Formula & Space group & Functional & Remark & ΔEf [eV/atom] & experiment \\
\hline
Ti₆PdSb₂ & P6̄2m, #189 & PET-OMAD-S (machine-learned potential) & - & -0.48 & - \\
Ta₄Nb₅ & P3̄m1, #164 & MACE-MPA-0 (machine-learned potential) & - & 0.00 & - \\
SrCa₃Ru₄P₄ & I4mm, #107 & HSE06 & - & -0.97 & - \\
BaCaZnS3 & Cmcm & r2SCAN & - & -1.96 & - \\
TiPtS₃Te & P3m1, #156 & rVV10 & - & -0.76 & - \\
Nb3Se2 & I4/mmm & PET-MAD-S 1.6 (machine-learned potential) & doubtful: it includes the strain energy of another functional's geometry & -0.73 & - \\
TaNbVN₃ & P3, #143 & HSE06 & doubtful: it includes the strain energy of another functional's geometry & -1.17 & - \\
Al₄PAs₂Sb & P4̄m2, #115 & HSE06 & - & -0.53 & - \\
SrAuZn₂Ga & Imm2, #44 & PBEsol & - & -0.42 & - \\
MoSi₂ & P4/mmm, #123 & rev-vdW-DF2 & doubtful: it includes the strain energy of another functional's geometry & 0.21 & MoSi2 (tetragonal, I4/mmm): formation enthalpy -131.9 kJ/mol \\
TcNiPdSe6 & P312 & LDA & doubtful: it includes the strain energy of another functional's geometry & -0.18 & - \\
La₂ZnGa & Pmm2, #25 & BLYP & doubtful: it includes the strain energy of another functional's geometry & -0.42 & - \\
Ca3YPt4Cd2 & C2 & PBEsol & - & -0.83 & - \\
CsGaAsH & P3m1 & RPA@r²SCAN & - & -0.46 & - \\
Rb₂NbSeBr₄Cl & I4mm, #107 & PBEsol & - & -1.41 & - \\
Ba₂CdO₃ & Immm, #71 & PBEsol & doubtful: two programs disagree under PBEsol & -2.07 & - \\
NbZnCu₄ & F4̄3m, #216 & r2SCAN & - & 0.09 & - \\
CsMgAgS₂ & Cmme, #67 & LDA & doubtful: it includes the strain energy of another functional's geometry & -1.08 & - \\
Zr₄W & I4/m, #87 & PET-OMat-S (machine-learned potential) & - & 0.07 & - \\
MgAl₂HfN₄ & P2/m, #10 & HSE06 & - & -1.42 & - \\
Al₅P₃As₂ & R3m, #160 & r2SCAN & - & -0.70 & - \\
HfCuNiAl & F-43m & HSE06 & doubtful: it includes the strain energy of another functional's geometry & -0.51 & - \\
Li₃Ru & P6₃/mmc, #194 & SOGGA & - & 0.53 & - \\
TiZrSnS6 & Cm & r²SCAN+D3(BJ) & - & -1.31 & - \\